{"formula": "orthorhombic PbTi₂O₆", "sg": "No. 60", "xc": "r²SCAN+rVV10", "net magnetization [μB per atom]": 0.00}
{"formula": "monoclinic CdAl₂Br₈", "sg": "No. 7", "xc": "r²SCAN+rVV10", "net magnetization [μB per atom]": 0.00}